Task: estimate the GGA-PBEsol result for C at the asymmetric 31° grain boundary (-5 -3 4)/(-3 2 1) in θ-CuAl2 (putative ground state, 3.63 solutes/nm²) (remark: not checked against measurements; the solute changed the boundary's structure; a lower structure may exist).
Answer: mean segregation energy E_seg per solute atom referenced to the lowest-energy site in bulk CuAl2 (negative = favorable) -0.60 eV